First-principles data

Q: What does hybrid DFT (HSE06) give for rhombohedral GaAl3AsSb3 [#160] (+3% uniaxial strain along [1-100])?
A: The calculated minimum direct band gap is 0.642 eV.

Task: estimate the LDA (VWN) result for C15 TiCo2 [Fd-3m].
Answer: D(E) averaged from about 0.2 eV below to about 0.2 eV above EF 1.399 states/eV per atom

Task: estimate the SevenNet-0 (machine-learned potential) result for cubic YZrF6 [#225].
Answer: single-crystal elastic constant C11 219.3 GPa, single-crystal elastic constant C12 12.27 GPa and single-crystal elastic constant C44 -1.14 GPa

Q: What does EAM (force field) give for rhombohedral Ti3Mo2 [#166] (+2% biaxial strain in the (0001) plane, other dimensions held)?
A: The strain energy is 14.29 meV atom⁻¹ and the avg. in-plane stress (+ = tension) is 6.520 GPa.